Simulation summary

Crystal & Space group & Case & Method & Result \\
\hline
Mg$_{15}$Si & P-6m2, hexagonal & - & LDA & density of states within about 0.4 eV of the Fermi energy 0.363 states/eV per atom \\
CaHf$_2$Ni$_9$ & C2/m, monoclinic & Fe substituting for Ni (Fe$_\text{Ni}$) (site 2 of 3), 1 in 27 & PBEsol & density of states within about 0.4 eV of the Fermi energy 0.959 states/eV per atom; spin polarization near E$_F$ -14.34 %; net μ$_{spin}$ per cell 5.373 μ_B; maximum site-projected spin moment 2.783 μ_B \\
B2 IrAl & Pm-3m, cubic & Rh substituting for Ir (Rh$_\text{Ir}$), 1 in 16 & HSE06 & density of states within about 0.4 eV of the Fermi energy 0.197 states/eV per atom \\
Rh$_2$CuAl & P4/mmm, tetragonal & Ga substituting for Al (Ga$_\text{Al}$), 1 in 8 & PBEsol & density of states within about 0.4 eV of the Fermi energy 0.835 states/eV per atom \\
CaZnPtGe$_2$ & I-4m2, tetragonal & Sc substituting for Ca (Sc$_\text{Ca}$), 1 in 5 & PBEsol & density of states within about 0.4 eV of the Fermi energy 0.302 states/eV per atom \\
InAl$_5$N$_3$As$_3$ & Cm, monoclinic & neutral As-site vacancy (V$_\text{As}$) (site 1 of 3), 36-atom cell & PBEsol & density of states within about 0.4 eV of the Fermi energy 0.105 states/eV per atom \\
Hf$_2$CoSb & P2$_1$/m, monoclinic & - & mBEEF & density of states within about 0.4 eV of the Fermi energy 0.658 states/eV per atom \\
Ba$_3$LaS$_4$ & P2/c, monoclinic & - & TM & density of states within about 0.4 eV of the Fermi energy 0.295 states/eV per atom \\